Simulation summary

thortveitite-type In2Si2O7 (110)/rhombohedral YOF (0001) junction by r²SCAN+rVV10 => separation work 0.995 J m-2, shortest nearest-neighbour distance across the interface 2.12 Å, interfacial dipole energy 0.288 eV
zinc-blende ZnTe (110)/cubic Na2Se (111) junction, coincidence cell 3 by r²SCAN+rVV10 => separation work 0.193 J m-2, shortest nearest-neighbour distance across the interface 3.09 Å, interfacial dipole energy 0.285 eV
L12 VIr3 (110)/rhombohedral TiNb3O6 (10-11) junction by r²SCAN+rVV10 => shortest nearest-neighbour distance across the interface 1.83 Å, interfacial dipole energy -0.0668 eV
Ag(111) on SnO2(101) (rutile structure) by r²SCAN+rVV10 with HSE06 band edges => Ec − EF at the interface -0.125 eV; vs measured: Ag on SnO2: Schottky barrier for electrons 0.65 eV (298 K, photoresponse)
cubic YMg (100)/chalcopyrite CaGeN2 (001) junction by r²SCAN+rVV10 => shortest nearest-neighbour distance across the interface 2.21 Å, interfacial dipole energy 0.301 eV
ZrN in contact with AlP (001) by r2SCAN => γ_int 1.56 J m-2
cubic ScAs (100)/orthorhombic TiP2S6 (100) junction by r²SCAN+rVV10 => shortest nearest-neighbour distance across the interface 2.65 Å, interfacial dipole energy -0.853 eV
interface of Ga0.875Al0.125N with In0.0625Al0.1875Ga0.75N, (0001) orientation, at the in-plane lattice constant of GaN by HSE06 with spin–orbit coupling => conduction band offset ΔEc (positive if lower in Ga0.875Al0.125N) -0.101 eV, calculated band gap of Ga0.875Al0.125N 3.47 eV, calculated band gap of In0.0625Al0.1875Ga0.75N 3.31 eV
Li(110) on LaOCl(001) (matlockite structure) by r²SCAN+rVV10 => separation between the metal and substrate slabs 2.44 Å
cubic YPd3 (110)/cubic ZnSe (110) junction by r²SCAN+rVV10 (remark: this method failed a lab check: work of separation) => separation work 1.78 J m-2
Pm-3m CsBr(110) on R-3c AlF3(10-14) by r²SCAN+rVV10 with HSE06 band edges => valence band offset ΔEv (positive if lower in AlF3) 6.24 eV, conduction band offset ΔEc (positive if lower in AlF3) 1.06 eV
P-3m1 HfS2(0001) on 6H SiC(0001)B by r²SCAN+rVV10 with HSE06 band edges => valence band offset ΔEv (positive if lower in SiC) -0.689 eV, conduction band offset ΔEc (positive if lower in SiC) -1.76 eV
tetragonal Si3Ge (210) [diamond structure (310)]/hexagonal BeO (10-10) stack by r²SCAN+rVV10 with HSE06 band edges => valence band offset ΔEv (positive if lower in BeO) 3.75 eV, conduction band offset ΔEc (positive if lower in BeO) -5.02 eV
hexagonal VB2 (10-12)/cubic LiZn (100) junction by r²SCAN+rVV10 => separation work 2.84 J m-2, shortest nearest-neighbour distance across the interface 2.15 Å, work function difference (VB2 minus LiZn) 0.509 eV
body-centered tetragonal In (101)/TiSi2 (010) [Fddd] junction, coincidence cell 4 by r²SCAN+rVV10 => separation work 1.61 J m-2, shortest nearest-neighbour distance across the interface 2.70 Å, work function difference (In minus TiSi2) -0.403 eV
Fm-3m ThO2(110) on Cmc21 Ge2ON2(100), fit 2 by r²SCAN+rVV10 with HSE06 band edges => valence band offset ΔEv (positive if lower in Ge2ON2) 1.72 eV, conduction band offset ΔEc (positive if lower in Ge2ON2) 3.29 eV
rhombohedral RbSmSe2 (10-11)/tetragonal Ba2SnO4 (001) stack by r²SCAN+rVV10 with HSE06 band edges (remark: 4f levels left out) => valence band offset ΔEv (positive if lower in Ba2SnO4) 0.0235 eV, conduction band offset ΔEc (positive if lower in Ba2SnO4) -1.89 eV
cubic GaAs (100)/tetragonal ZnGa2Se4 (100) stack by r²SCAN+rVV10 with HSE06 band edges => valence band offset ΔEv (positive if lower in ZnGa2Se4) 0.753 eV, conduction band offset ΔEc (positive if lower in ZnGa2Se4) -0.369 eV
Si0.25Ge0.75/Si0.78125Ge0.21875 on Si(001) by HSE06 with spin–orbit coupling => conduction band offset ΔEc (positive if lower in Si0.25Ge0.75) -0.208 eV, valence band offset ΔEv (positive if lower in Si0.78125Ge0.21875) 0.556 eV, calculated band gap of Si0.25Ge0.75 0.608 eV, calculated band gap of Si0.78125Ge0.21875 0.956 eV
Cmcm Ca3VN3(001) on I-42d MgGeP2(110) by r²SCAN+rVV10 => separation work 1.80 J m-2, shortest nearest-neighbour distance across the interface 2.24 Å, interfacial dipole energy -1.82 eV
P63/mmc Nb2GaC(0001) on R-3c Al2O3(0001) by r²SCAN+rVV10 => shortest nearest-neighbour distance across the interface 2.59 Å, interfacial dipole energy 1.65 eV
rock-salt HoS (100)/D03 Fe3Si (100) junction by r²SCAN+rVV10 => separation work 1.86 J m-2, shortest nearest-neighbour distance across the interface 2.57 Å, work function difference (HoS minus Fe3Si) -1.60 eV
Ca4N2S in No. 62 by r²SCAN+rVV10 => density ρ 2.85 g cm⁻³, signed distance to the hull of all other phases (positive above) -44 meV per atom, energy of cohesion 4.55 eV atom⁻¹
Pmc21 InGaN2(100) [wurtzite (11-20)] on Pnma LaYO3(110) by r²SCAN+rVV10 with HSE06 band edges => valence band offset ΔEv (positive if lower in LaYO3) 1.45 eV, conduction band offset ΔEc (positive if lower in LaYO3) -3.31 eV